Relaxed structures from a DFT study of interstitial O near the interface of amorphous Al2O3 on amorphous InGaZn4O7

They can include metastable forms and reference structures, such as a clean host or a free molecule. Learned potentials proposed many of the starting structures, and made any amorphous part.

A periodic cell (Al52Ga11In11O156Zn44, charge +1, net moment 1 μB), relaxed in r2SCAN:
274
Lattice="11 0 0 0 11 0 0 0 25.5228" pbc="T T T"
O 2.175 0.32 0.006
Al 3.617 1.353 0.043
Zn 3.564 4.398 0.046
Zn 0.547 1.331 0.174
O 5.518 3.904 0.167
O 8.557 7.748 0.172
Al 10.678 4.583 0.367
Zn 2.255 6.952 0.359
Zn 10.515 7.907 0.447
Zn 5.091 8.644 0.379
Ga 6.652 0.507 0.481
O 7.005 9.736 0.575
In 7.557 5.821 0.659
O 3.21 8.836 0.791
Zn 8.612 2.324 1.403
O 2.997 5.606 1.448
O 6.013 7.206 1.433
O 3.951 1.881 1.702
O 10.424 1.575 1.82
O 6.853 1.394 2.076
O 7.772 4.003 2.07
O 0.883 7.606 2.119
In 7.748 8.455 2.112
O 10.854 4.477 2.165
In 5.707 3.23 2.252
Zn 4.455 6.551 2.383
Zn 1.364 5.706 2.592
O 8.708 6.619 2.587
Zn 2.385 8.888 2.617
Zn 10.704 10.902 2.734
O 9.555 9.366 2.924
Ga 3.047 0.971 3.034
O 1.676 10.678 3.025
Zn 0.334 2.772 3.168
O 4.88 4.911 3.311
Zn 10.477 7.676 3.532
In 8.956 4.831 3.648
O 6.96 9.603 3.637
O 3.821 7.938 3.655
Zn 6.26 0.649 3.772
O 2.157 2.422 3.835
O 4.371 10.994 3.854
O 5.479 2.566 4.351
O 1.986 5.462 4.455
Zn 5.319 8.959 4.466
Ga 8.671 10.039 4.555
O 10.202 3.351 4.734
In 3.473 3.833 4.659
O 10.32 0.168 4.765
Zn 5.761 5.777 4.796
O 0.942 8.387 4.886
O 9.986 6.299 5.048
Zn 1.069 10.34 5.039
O 7.751 0.585 5.128
Zn 2.62 7.303 5.086
O 7.582 5.036 5.294
O 6.358 7.393 5.571
Zn 4.181 0.431 5.733
In 0.416 4.816 5.745
Zn 9.454 1.633 5.839
O 8.934 8.652 5.756
Ga 8.139 6.887 5.933
O 4.654 4.727 6.093
In 6.423 3.304 6.171
O 5.269 9.839 6.239
O 2.352 0.129 6.258
In 10.754 7.951 6.6
Zn 6.651 0.202 6.652
O 1.853 3.546 6.664
O 3.279 7.773 6.849
Zn 1.514 1.641 7.024
O 5.22 1.587 6.957
O 8.096 2.344 7.144
Zn 5.306 8.155 7.189
O 0.626 6.148 7.417
Zn 2.688 9.565 7.535
O 10.689 1.458 7.593
O 8.818 6.867 7.745
O 0.728 9.317 7.767
Zn 4.721 5.201 7.973
O 6.277 4.096 8.211
Zn 2.355 6.79 8.228
O 7.149 9.259 8.348
O 7.295 10.579 8.403
Zn 9.668 2.802 8.533
Ga 2.034 3.812 8.521
O 5.638 6.84 8.548
Zn 4.246 1.127 8.561
Zn 0.064 10.864 8.685
Zn 6.982 2.416 8.839
O 2.583 2.088 8.903
Zn 7.34 5.643 8.873
Zn 10.324 5.615 8.895
O 3.879 10.252 8.946
O 3.157 5.122 9.114
O 8.828 4.42 9.332
O 0.459 3.992 9.431
In 8.793 8.279 9.432
O 9.615 10.122 9.818
O 2.382 7.652 9.903
O 5.659 1.454 9.967
O 8.548 2.016 10.095
O 10.429 7.074 10.23
O 1.213 0.005 10.322
Zn 5.581 7.356 10.413
O 7.56 6.985 10.492
In 2.805 9.559 10.679
Zn 5.438 10.531 10.653
Ga 8.539 0.335 10.814
In 2.214 1.722 11.009
Ga 8.453 3.666 11.125
Ga 1.056 7.243 11.078
Zn 3.46 5.178 11.191
O 6.632 3.945 11.331
O 4.719 8.823 11.324
Ga 5.408 2.568 11.413
Zn 0.433 4.366 11.389
O 7.185 10.285 11.359
O 3.7 3.243 11.529
Zn 10.852 10.101 11.523
O 3.658 0.297 11.747
O 9.632 4.921 11.869
O 4.954 6.152 11.932
Zn 8.922 6.848 11.903
O 1.173 8.804 12.044
O 1.685 5.763 12.06
O 0.711 2.623 12.156
O 9.682 0.404 12.261
O 9.387 8.593 12.656
Zn 6.451 5.305 12.787
O 8.453 2.675 12.897
Zn 4.731 7.796 13.037
O 5.662 1.629 13.109
Zn 7.781 9.583 13.07
Ga 10.168 1.975 13.159
Al 4.163 0.525 13.418
O 7.998 6.184 13.666
Zn 10.992 8.551 13.714
Zn 9.667 5.223 13.849
O 2.99 7.516 13.888
Al 1.985 6.057 14.049
Ga 7.11 2.432 14.126
Zn 4.287 3.271 14.069
O 6.341 8.302 14.126
O 3.172 1.661 14.191
Zn 1.546 2.683 14.163
O 2.698 4.416 14.239
O 0.196 6.642 14.234
O 6.16 4.07 14.335
O 4.226 9.98 14.339
O 0.22 1.198 14.395
O 10.531 3.673 14.421
O 7.194 10.634 14.61
O 1.226 9.597 14.831
Al 7.567 7.3 15.008
Al 2.851 8.909 14.951
Al 5.783 9.746 15.275
Al 0.359 10.972 15.56
O 7.799 1.887 15.76
O 9.064 7.794 15.851
O 9.7 10.398 15.949
Al 8.123 0.178 15.98
O 4.328 5.676 16.014
O 1.795 5.993 15.996
O 4.564 3.218 16.145
Al 10.752 3.745 16.146
Al 5.881 4.765 16.07
Al 0.158 6.702 16.07
Al 2.941 4.421 16.16
O 1.486 3.226 16.273
O 6.802 6.362 16.255
O 5.317 0.146 16.563
O 10.085 5.39 16.59
O 3.187 8.411 16.595
O 6.406 8.899 16.712
O 7.385 4.136 16.983
Al 9.726 8.954 16.984
O 0.898 0.506 17.064
Al 4.822 1.771 17.119
O 0.329 8.185 17.08
O 9.838 2.828 17.267
Al 3.506 6.476 17.423
Al 7.944 2.509 17.545
Al 1.6 1.97 17.552
Al 8.527 5.357 17.552
O 7.734 0.044 17.73
Al 6.414 7.455 17.817
Al 1.924 8.649 17.842
O 3.055 4.714 17.941
O 3.273 1.521 17.951
Al 6.084 10.249 17.994
O 6.147 2.331 18.208
O 5.019 6.54 18.444
O 7.778 6.599 18.582
O 2.418 7.19 18.635
O 9.462 9.429 18.676
O 1.077 2.925 18.939
O 2.221 10.031 18.853
O 8.757 1.907 19.135
Al 10.18 3.065 19.128
O 9.162 4.571 19.101
O 5.962 8.816 19.081
O 5.09 0.136 19.337
Al 8.936 0.144 19.259
Al 3.329 0.338 19.271
Al 2.495 4.173 19.498
Al 5.734 3.091 19.73
O 3.933 3.097 20.113
O 6.449 4.684 20.065
O 1.124 5.289 20.077
Al 5.183 5.922 20.093
O 0.723 8.408 20.149
Al 9.995 8.498 20.069
Al 8.18 5.618 20.166
O 10.671 0.254 20.266
Al 2.014 6.956 20.343
Al 1.177 10.14 20.432
O 9.341 6.984 20.477
O 3.559 5.574 20.647
Al 5.026 8.64 20.579
O 7.745 10.788 20.564
O 2.438 0.423 20.805
Al 6.101 0.341 20.878
O 10.52 3.032 20.964
O 3.297 8.335 20.988
O 5.902 2.066 21.161
O 5.845 7.155 21.195
Al 0.558 4.367 21.438
Al 10.739 1.427 21.68
O 9.521 9.182 21.652
O 5.284 9.982 21.67
Al 4.252 2.628 21.857
O 8.364 5.548 22.039
O 2.174 3.763 22.059
O 1.82 6.639 22.153
Al 9.024 7.296 22.2
Al 8.399 10.473 22.235
O 0.944 10.066 22.372
O 9.226 1.119 22.52
Al 3.276 5.337 22.518
Al 2.342 0.318 22.596
O 3.953 1.147 22.786
O 4.706 4.085 22.82
Al 2.962 8.07 22.76
O 6.83 0.318 23.002
O 1.056 1.612 22.96
O 10.781 4.816 22.983
O 7.624 7.946 23.003
Al 5.966 7.222 23.086
O 4.201 6.83 23.172
O 10.425 7.493 23.298
O 7.547 3.381 23.401
Al 8.952 4.58 23.353
Al 10.611 9.31 23.387
Al 5.059 10.563 23.394
Al 7.895 1.662 23.541
O 3.249 9.846 23.503
Al 0.807 6.356 23.673
Al 1.637 3.269 23.786
O 8.963 9.946 23.905
Al 6.037 4.223 23.995
O 2.272 5.098 24.106
O 5.748 8.868 24.099
O 6.534 5.886 24.211
O 1.926 7.869 24.24
Al 7.697 8.888 24.556
O 3.02 2.743 24.764
Al 2.117 9.57 25.026
O 5.042 0.412 25.089
O 0.395 3.169 25.124
O 9.07 4.728 25.141
O 0.292 9.547 25.108
O 8.037 1.476 25.266
O 0.338 6.15 25.452

A periodic cell (Al52Ga11In11O156Zn44), relaxed in r2SCAN:
274
Lattice="11 0 0 0 11 0 0 0 25.5228" pbc="T T T"
Zn 3.567 4.403 0.049
Al 3.619 1.351 0.058
Zn 0.553 1.331 0.198
O 5.521 3.9 0.171
O 8.565 7.748 0.166
Al 10.686 4.581 0.366
Zn 2.239 6.973 0.395
Zn 5.094 8.638 0.382
Ga 6.653 0.503 0.491
Zn 10.518 7.907 0.457
O 7.011 9.733 0.572
In 7.566 5.813 0.669
O 3.215 8.845 0.799
Zn 8.62 2.302 1.428
O 3.002 5.608 1.448
O 6.017 7.2 1.427
O 3.957 1.864 1.716
O 10.432 1.561 1.835
O 6.857 1.384 2.086
O 7.778 3.987 2.073
O 0.898 7.6 2.109
In 7.76 8.449 2.109
O 10.868 4.474 2.158
In 5.707 3.22 2.266
Zn 4.464 6.542 2.391
Zn 1.377 5.696 2.607
O 8.704 6.6 2.564
Zn 2.395 8.893 2.646
Zn 10.749 10.895 2.779
O 9.57 9.363 2.912
O 1.696 10.671 3.05
Ga 3.062 0.957 3.07
Zn 0.35 2.77 3.17
O 4.881 4.903 3.318
Zn 10.498 7.685 3.541
In 8.965 4.822 3.648
O 6.969 9.587 3.628
O 3.831 7.927 3.657
Zn 6.272 0.642 3.795
O 2.169 2.426 3.829
O 4.395 10.977 3.865
O 5.476 2.558 4.357
O 1.999 5.459 4.462
Zn 5.337 8.933 4.481
Ga 8.675 10.039 4.545
O 10.219 3.352 4.721
In 3.476 3.821 4.682
O 10.332 0.152 4.779
Zn 5.755 5.761 4.817
O 0.947 8.362 4.875
O 9.997 6.284 5.03
O 7.754 0.574 5.13
Zn 2.635 7.303 5.102
Zn 1.048 10.305 5.182
O 7.585 5.033 5.285
O 6.352 7.381 5.579
In 0.423 4.811 5.75
O 8.932 8.632 5.717
Zn 4.261 0.426 5.754
Zn 9.472 1.619 5.846
Ga 8.131 6.877 5.914
O 4.67 4.7 6.11
O 2.42 0.172 6.247
In 6.445 3.275 6.181
O 5.317 9.814 6.24
In 10.736 7.923 6.602
Zn 6.752 0.076 6.722
O 1.872 3.559 6.663
O 3.306 7.79 6.852
O 5.3 1.551 6.979
Zn 1.542 1.64 7.051
O 8.165 2.407 7.11
Zn 5.361 8.18 7.256
O 0.638 6.151 7.421
O 0.714 9.45 7.544
Zn 2.703 9.577 7.539
O 10.711 1.482 7.588
O 8.834 6.894 7.709
Zn 4.735 5.127 8.001
O 6.274 4.003 8.246
Zn 2.397 6.786 8.217
O 7.469 10.753 8.447
Zn 9.662 2.833 8.508
Ga 2.029 3.835 8.524
O 5.646 6.783 8.544
Zn 4.253 1.15 8.562
O 6.846 9.411 8.746
Zn 0.024 10.856 8.661
Zn 6.975 2.233 8.78
O 2.592 2.114 8.895
Zn 7.311 5.571 8.906
Zn 10.316 5.661 8.919
O 3.884 10.265 8.935
O 3.16 5.137 9.132
O 8.841 4.446 9.326
In 8.607 8.331 9.319
O 0.459 4.018 9.429
O 2.313 7.752 9.829
O 9.641 10.044 9.823
O 5.631 1.395 9.975
O 8.569 2.026 10.066
O 10.389 7.125 10.228
Zn 5.653 10.286 10.258
O 1.209 10.994 10.255
Zn 5.565 7.289 10.416
O 7.544 6.958 10.484
Ga 8.545 0.316 10.736
In 2.848 9.599 10.71
In 2.182 1.713 10.987
Ga 1.041 7.276 11.037
Ga 8.444 3.652 11.101
Zn 3.462 5.134 11.229
O 6.623 3.908 11.341
O 4.748 8.811 11.287
Ga 5.41 2.502 11.406
Zn 0.43 4.386 11.384
O 7.165 10.415 11.443
O 3.705 3.213 11.542
Zn 10.862 10.073 11.479
O 3.509 0.304 11.828
O 9.622 4.916 11.849
Zn 8.955 6.884 11.845
O 1.689 5.793 12.031
O 4.947 6.134 11.954
O 1.188 8.806 12.05
O 9.724 0.42 12.178
O 0.723 2.645 12.159
O 9.385 8.596 12.696
Zn 6.471 5.289 12.775
O 8.461 2.668 12.903
Zn 4.75 7.817 13.019
O 5.629 1.642 13.145
Ga 10.174 1.959 13.119
Zn 7.796 9.62 13.061
Al 4.126 0.533 13.437
O 8.006 6.192 13.646
Zn 0.01 8.565 13.704
Zn 9.665 5.226 13.816
O 3.007 7.526 13.884
Al 1.994 6.071 14.028
Ga 7.113 2.425 14.122
Zn 4.299 3.265 14.057
O 6.346 8.308 14.13
Zn 1.555 2.684 14.151
O 2.715 4.432 14.226
O 0.211 6.651 14.23
O 3.18 1.661 14.294
O 6.18 4.073 14.341
O 4.231 9.981 14.349
O 0.204 1.21 14.391
O 10.553 3.7 14.412
O 7.209 10.638 14.628
O 1.238 9.605 14.841
Al 7.583 7.304 14.986
Al 2.863 8.912 14.95
Al 5.793 9.749 15.267
Al 0.37 10.985 15.555
O 7.801 1.893 15.771
O 9.064 7.807 15.856
Al 8.133 0.186 15.991
O 4.346 5.696 16.012
O 1.813 6.008 15.993
O 9.713 10.413 15.964
Al 10.76 3.764 16.133
Al 2.957 4.437 16.145
Al 5.892 4.773 16.061
Al 0.171 6.708 16.059
O 4.581 3.245 16.154
O 1.495 3.248 16.268
O 6.835 6.367 16.255
O 5.322 0.156 16.566
O 10.095 5.406 16.594
O 3.192 8.411 16.599
O 6.381 8.901 16.717
O 7.388 4.147 16.991
Al 9.735 8.96 16.982
O 0.911 0.524 17.058
Al 4.83 1.783 17.107
O 0.336 8.187 17.082
O 9.85 2.845 17.258
Al 3.51 6.492 17.413
Al 1.614 1.989 17.537
Al 7.954 2.526 17.539
Al 8.526 5.379 17.538
O 7.737 0.028 17.738
Al 6.42 7.461 17.813
Al 1.927 8.652 17.839
O 3.282 1.534 17.95
O 3.064 4.727 17.934
Al 6.08 10.25 17.99
O 6.156 2.33 18.21
O 5.024 6.552 18.443
O 7.78 6.607 18.589
O 2.425 7.198 18.639
O 9.475 9.43 18.679
O 1.089 2.934 18.933
O 2.219 10.037 18.85
O 8.772 1.907 19.121
Al 10.19 3.074 19.114
O 9.166 4.577 19.093
O 5.976 8.823 19.091
O 5.087 0.134 19.339
Al 8.938 0.144 19.253
Al 3.328 0.345 19.263
Al 2.502 4.179 19.486
Al 5.737 3.094 19.725
O 3.937 3.103 20.11
O 6.453 4.687 20.064
O 1.134 5.292 20.08
Al 5.19 5.927 20.088
Al 10.004 8.498 20.07
Al 8.187 5.62 20.161
O 0.731 8.409 20.158
O 10.676 0.255 20.269
Al 2.025 6.959 20.346
Al 1.182 10.143 20.433
O 9.353 6.982 20.478
O 3.568 5.579 20.648
Al 5.036 8.643 20.582
O 7.752 10.8 20.567
O 2.444 0.424 20.804
Al 6.103 0.344 20.872
O 10.528 3.034 20.955
O 3.307 8.338 20.994
O 5.904 2.068 21.157
O 5.853 7.155 21.198
Al 0.568 4.364 21.437
Al 10.744 1.431 21.677
O 9.522 9.184 21.651
O 5.295 9.985 21.674
Al 4.253 2.631 21.854
O 8.37 5.546 22.036
O 2.185 3.759 22.059
O 1.83 6.64 22.156
Al 9.032 7.295 22.199
Al 8.406 10.479 22.235
O 0.95 10.068 22.374
O 9.233 1.125 22.525
Al 3.284 5.335 22.519
Al 2.348 0.318 22.596
O 3.958 1.148 22.782
O 4.713 4.083 22.822
Al 2.973 8.068 22.766
O 6.838 0.32 23.01
O 1.063 1.615 22.953
O 10.787 4.814 22.979
O 7.632 7.943 23.005
Al 5.974 7.218 23.089
O 4.21 6.826 23.174
O 10.436 7.492 23.292
O 7.553 3.379 23.404
Al 8.957 4.581 23.353
Al 10.619 9.308 23.389
Al 5.067 10.565 23.397
O 3.256 9.845 23.504
Al 7.904 1.661 23.553
Al 0.819 6.356 23.677
Al 1.646 3.265 23.788
O 8.969 9.947 23.903
Al 6.041 4.22 24.002
O 2.277 5.091 24.103
O 5.753 8.865 24.099
O 6.543 5.881 24.211
O 1.94 7.864 24.247
Al 7.702 8.888 24.556
O 3.027 2.741 24.773
Al 2.124 9.57 25.029
O 5.045 0.413 25.09
O 0.399 3.164 25.122
O 9.078 4.728 25.138
O 0.299 9.539 25.106
O 8.041 1.474 25.276
O 0.341 6.149 25.447
O 2.175 0.322 25.518

A periodic cell (Al52Ga11In11O156Zn44, charge -1, net moment 1 μB), relaxed in r2SCAN:
274
Lattice="11 0 0 0 11 0 0 0 25.5228" pbc="T T T"
Al 3.625 1.355 0.054
Zn 3.562 4.403 0.062
Zn 0.56 1.334 0.228
O 5.516 3.894 0.183
O 8.567 7.756 0.175
Al 10.688 4.585 0.35
Zn 2.234 6.982 0.401
Zn 5.088 8.634 0.389
Ga 6.648 0.5 0.528
Zn 10.516 7.908 0.481
O 7.008 9.73 0.584
In 7.567 5.814 0.685
O 3.207 8.848 0.8
O 6.004 7.2 1.433
Zn 8.627 2.293 1.452
O 2.995 5.613 1.451
O 3.962 1.863 1.712
O 10.435 1.552 1.849
O 6.878 1.361 2.134
O 7.769 3.972 2.078
O 10.875 4.478 2.129
O 0.874 7.604 2.112
In 7.754 8.45 2.13
In 5.706 3.197 2.29
Zn 4.463 6.529 2.408
O 8.669 6.581 2.548
Zn 1.361 5.701 2.609
Zn 2.37 8.902 2.657
Zn 10.748 10.896 2.842
O 9.549 9.368 2.953
O 1.691 10.685 3.012
Ga 3.065 0.948 3.075
Zn 0.36 2.787 3.163
O 4.87 4.884 3.34
Zn 10.501 7.708 3.584
O 3.804 7.918 3.648
In 8.959 4.822 3.654
O 6.951 9.577 3.655
O 2.185 2.439 3.808
O 4.424 10.978 3.833
Zn 6.329 0.632 3.878
O 5.501 2.524 4.381
O 1.981 5.464 4.463
Zn 5.277 8.965 4.48
Ga 8.637 10.027 4.607
O 10.244 3.389 4.675
In 3.445 3.835 4.703
O 10.291 0.154 4.819
Zn 5.743 5.754 4.847
O 0.933 8.358 4.884
O 9.975 6.294 5.027
Zn 2.612 7.302 5.105
O 7.566 5.047 5.272
Zn 0.996 10.293 5.331
O 7.662 0.44 5.371
O 6.348 7.385 5.596
Zn 4.343 0.541 5.705
O 8.936 8.619 5.745
In 0.391 4.824 5.757
Ga 8.136 6.861 5.935
Zn 9.438 1.54 5.955
O 4.687 4.642 6.127
O 2.482 0.26 6.16
In 6.481 3.234 6.185
O 5.094 9.77 6.25
O 1.868 3.585 6.66
In 10.727 7.942 6.667
O 3.332 7.719 6.851
O 5.383 1.491 7.026
Zn 1.563 1.653 7.022
O 8.349 2.706 7.024
Zn 6.682 10.732 7.027
Zn 5.362 8.057 7.267
O 0.627 6.16 7.431
O 0.85 9.513 7.387
Zn 2.927 9.622 7.386
O 10.754 1.479 7.604
O 8.851 6.931 7.722
Zn 4.682 4.976 8.033
Zn 2.39 6.782 8.228
O 6.242 3.886 8.289
O 6.585 9.216 8.411
O 7.793 0.396 8.468
Zn 9.744 2.899 8.549
Ga 1.97 3.833 8.528
Zn 4.289 1.232 8.602
O 5.596 6.617 8.572
Zn 0.124 10.825 8.606
Zn 7.078 2.194 8.729
O 2.583 2.126 8.9
Zn 10.238 5.74 8.927
O 3.855 10.337 8.947
Zn 7.233 5.502 8.972
O 3.116 5.108 9.154
In 8.304 8.415 9.267
O 0.393 4.021 9.407
O 8.8 4.504 9.365
O 9.708 9.895 9.616
O 2.337 7.731 9.841
O 5.673 1.367 10.02
O 8.728 2.1 10.134
Zn 5.653 10.189 10.058
Ga 8.513 0.256 10.301
O 10.427 7.092 10.298
O 1.154 10.973 10.278
Zn 5.508 7.255 10.413
O 7.499 6.941 10.497
In 2.826 9.605 10.7
In 2.164 1.687 10.98
Ga 8.448 3.676 11.127
Ga 1.077 7.239 11.059
O 7.319 10.07 11.056
Zn 3.45 5.102 11.249
O 4.729 8.808 11.253
Ga 5.414 2.488 11.413
O 6.626 3.896 11.388
Zn 0.386 4.385 11.379
Zn 10.738 9.886 11.353
O 3.699 3.187 11.551
O 3.475 0.296 11.834
Zn 8.975 6.916 11.797
O 9.607 4.931 11.88
O 9.516 0.249 12.025
O 4.923 6.115 11.966
O 1.199 8.798 12.035
O 0.628 2.59 12.079
O 1.69 5.748 12.058
O 9.432 8.595 12.697
Zn 6.479 5.322 12.779
Ga 10.116 1.741 12.897
Zn 8.006 9.896 12.877
O 8.508 2.665 12.954
Zn 4.737 7.824 12.995
O 5.617 1.629 13.17
Al 4.071 0.556 13.441
O 8.011 6.21 13.651
Zn 0.058 8.583 13.698
Zn 9.655 5.234 13.827
O 2.997 7.539 13.889
Zn 4.274 3.264 14.036
Al 1.996 6.075 14.041
Ga 7.118 2.441 14.126
Zn 1.44 2.742 14.122
O 3.082 1.702 14.235
O 2.734 4.453 14.245
O 6.255 8.251 14.17
O 0.077 1.216 14.317
O 6.182 4.078 14.337
O 0.245 6.702 14.265
O 4.219 10.016 14.351
O 10.732 3.877 14.461
O 7.253 10.592 14.555
O 1.254 9.661 14.824
Al 2.865 8.937 14.942
Al 7.569 7.333 14.972
Al 5.808 9.717 15.203
Al 0.351 0.028 15.512
O 7.775 1.873 15.778
O 9.029 7.852 15.863
Al 8.111 0.166 15.97
Al 5.91 4.779 16.049
O 4.37 5.697 16.026
O 1.845 6.02 16.039
O 9.714 10.44 15.968
O 4.583 3.234 16.139
Al 0.205 6.729 16.076
Al 10.812 3.847 16.177
Al 2.987 4.426 16.151
O 1.527 3.265 16.297
O 6.879 6.364 16.275
O 5.357 0.176 16.533
O 3.192 8.435 16.593
O 10.109 5.469 16.658
O 6.361 8.909 16.704
O 0.92 0.561 17.006
O 7.396 4.147 16.977
Al 9.738 8.983 16.973
Al 4.849 1.785 17.101
O 0.343 8.221 17.072
O 9.865 2.888 17.242
Al 3.494 6.496 17.403
Al 1.631 2 17.536
Al 7.975 2.538 17.518
Al 8.499 5.417 17.524
O 7.74 0.001 17.729
Al 6.416 7.474 17.808
Al 1.932 8.674 17.828
O 3.297 1.533 17.947
O 3.092 4.725 17.95
Al 6.077 10.251 17.962
O 6.168 2.335 18.21
O 5.01 6.583 18.446
O 7.76 6.619 18.615
O 2.416 7.214 18.633
O 9.493 9.433 18.682
O 2.2 10.059 18.845
O 1.097 2.931 18.943
O 8.794 1.897 19.086
Al 10.19 3.088 19.102
O 9.142 4.576 19.09
O 5.988 8.838 19.088
Al 8.939 0.137 19.237
O 5.087 0.135 19.324
Al 3.329 0.35 19.263
Al 2.51 4.183 19.496
Al 5.737 3.096 19.72
O 3.939 3.096 20.121
O 6.441 4.69 20.063
O 1.134 5.3 20.074
Al 5.188 5.937 20.079
Al 10.009 8.497 20.073
Al 8.181 5.625 20.161
O 0.735 8.416 20.174
O 10.681 0.262 20.279
Al 2.025 6.968 20.341
Al 1.181 10.15 20.441
O 9.367 6.976 20.482
O 3.569 5.579 20.647
Al 5.046 8.646 20.577
O 7.762 10.815 20.565
Al 6.107 0.341 20.849
O 2.459 0.414 20.812
O 10.517 3.046 20.949
O 3.317 8.341 20.989
O 5.914 2.064 21.15
O 5.856 7.159 21.198
Al 0.56 4.376 21.432
O 9.514 9.186 21.648
Al 10.741 1.445 21.675
O 5.307 9.991 21.669
Al 4.274 2.625 21.858
O 8.356 5.552 22.037
O 2.175 3.774 22.054
O 1.834 6.646 22.152
Al 9.033 7.299 22.199
Al 8.41 10.49 22.237
O 0.952 10.07 22.385
O 9.236 1.136 22.537
Al 3.282 5.335 22.518
Al 2.352 0.321 22.604
O 3.967 1.15 22.79
O 4.715 4.08 22.826
Al 2.98 8.07 22.763
O 1.07 1.624 22.936
O 6.846 0.319 23.021
O 10.777 4.826 22.973
O 7.635 7.94 23.015
Al 5.978 7.216 23.093
O 4.214 6.824 23.17
O 10.439 7.498 23.286
O 7.549 3.377 23.413
Al 8.947 4.588 23.353
Al 10.621 9.31 23.399
Al 5.079 10.567 23.398
O 3.266 9.844 23.499
Al 7.905 1.659 23.573
Al 0.822 6.364 23.674
Al 1.648 3.265 23.783
O 8.971 9.95 23.905
Al 6.037 4.218 24.017
O 2.276 5.093 24.101
O 5.755 8.865 24.103
O 6.539 5.879 24.221
O 1.946 7.866 24.242
Al 7.705 8.891 24.565
O 3.028 2.746 24.771
Al 2.125 9.571 25.026
O 5.053 0.415 25.097
O 0.395 3.159 25.111
O 9.075 4.737 25.134
O 0.301 9.534 25.111
O 8.026 1.476 25.298
O 0.342 6.156 25.438
O 2.178 0.33 25.486
